Task: estimate the harmonic transition-state theory on optB88-vdW//rev-vdW-DF2 result for the decomposition of surface-bound CH3C(O)2CHC(CH3)O to surface-bound CH3C(O)2CHC(CH2)O and hydrogen adatom on Rh(100) (remark: the same calculation in rev-vdW-DF2 missed its lab check on barriers).
Answer: log10 of the forward rate constant in s⁻¹ (200 °C) 10.6, log10 of the forward rate constant in s⁻¹ (300 °C) 10.9, log10 of the forward rate constant in s⁻¹ (400 °C) 11.1 and log10 of the backward rate constant in s⁻¹ (300 °C, per site at unit coverages) 6.4

Q: What does harmonic transition-state theory on rev-vdW-DF2 give for HCOOH(ads) → COOH(ads) + H(ads) on chd-precovered (1.9 nm⁻²) Ru(0001) (1.59 nm² cell, chd: 1,3-cyclohexadiene) (remark: this method missed its lab check on clean surfaces' barriers)?
A: The log10 of the forward rate constant in s⁻¹ (200 °C) is 10.7, the log10 of the forward rate constant in s⁻¹ (300 °C) is 11.1, the log10 of the forward rate constant in s⁻¹ (400 °C) is 11.3 and the log10 of the backward rate constant in s⁻¹ (300 °C, per site at unit coverages) is 4.1.

Task: estimate the harmonic transition-state theory on r²SCAN+rVV10//rev-vdW-DF2 result for the reaction HCOOH* → HCO* + OH* on Mo(110) precovered with 2.7 CH2CHCH2 per nm² (1.12 nm² cell) (remark: the same calculation in rev-vdW-DF2 missed its lab check on clean surfaces' barriers).
Answer: log10 of the forward rate constant in s⁻¹ (200 °C) 10.5, log10 of the forward rate constant in s⁻¹ (300 °C) 11.0 and log10 of the forward rate constant in s⁻¹ (400 °C) 11.4

Q: What does harmonic transition-state theory on RPBE//rev-vdW-DF2 give for H2O2* dissociation to 2 OH* on Ir(111) with 1.9 ethylcyclopentadienyl (EtCp) per nm² (surface cell area 1.61 nm²) (remark: the reactant is unbound in this method, so this means little)?
A: The log10 of the forward rate constant in s⁻¹ (200 °C) is 12.4, the log10 of the forward rate constant in s⁻¹ (300 °C) is 12.5 and the log10 of the forward rate constant in s⁻¹ (400 °C) is 12.5.